At the r2SCAN+rVV10 level, the reaction SiH2Br2(g) → SiH2Br* + Br* (dissociative adsorption) at the two atoms of one dimer (bare Si and bare Si) on otherwise H-terminated Si(001)-(2×1) (simulation cell of area 2.36 nm²) shows a surface-normal dipole of the simulation cell at the TS minus that of the surface before reaction (positive outwards) of 0.06 e Å, a Hirshfeld charge Q_Hirsh (reacting Br, TS) of 0.08 e and a change in the cell's outward dipole (with the products adsorbed, from the surface before the step) of -0.20 e Å. At the r2SCAN+rVV10 level, the etch step (*O)SiF3 + MeOH(g) → *OH + SiF3(OCH3)(g) (MeOH breaking the last Si-O back bond; once the site has reacted with 2 HF) on α-cristobalite SiO2(101) surface with 4.9 single silanols/nm² (in-plane cell area of 1.63 nm²) (remark: the saddle covers only a later part of the step) shows an out-of-plane dipole change per cell at the transition state (relative to the surface before reaction, positive outwards) of -0.27 e Å.